Computed values

compound & system & functional & remark & electric quadrupole coupling constant C_Q of the O-17 nucleus [MHz] \\
\hline
amorphous phase of In-Ga-Zn-O with 2:3:1 cation stoichiometry & O atom (bonded to 3 In; to 3 In and 1 Ga without the defect; 2.81 Å from the defect) at interstitial H (charge -1; as a hydroxyl; nearest metals Ga at 2.5 Å, In at 2.6 Å, In at 2.7 Å, In at 3.0 Å and In at 3.2 Å) & LAK on r2SCAN geometries & such values missed their lab check; a learned potential made the glass; it may ionize in a larger cell; metals trap two of the electrons, and in HSE06 such forms are almost never as stable as charge +1 & 3.60 \\